First-principles data

orthorhombic Al₆Re (space group No. 63), 0.2 at% Al above stoichiometry; r2SCAN + transition-state theory with r2SCAN vibrations (remark: this method missed its lab check on diffusion in compounds; a lower path may exist; may not be converged with the cell's size); Arrhenius activation energy at 300 °C of the net-transport (not tracer) diffusivity of Re (along a): 4.24 eV; log10 of the net-transport (not tracer) diffusivity of Re in cm²/s at 100 °C (along a): -59.5; log10 of the net-transport (not tracer) diffusivity of Re in cm²/s at 300 °C (along a): -39.5; log10 of the net-transport (not tracer) diffusivity of Re in cm²/s at 400 °C (along a): -34.0; prefactor of the net-transport (not tracer) diffusivity of Re (along a): 0.006 cm²/s; activation volume of the net-transport (not tracer) diffusivity of Re (along a): 0.46 atomic volumes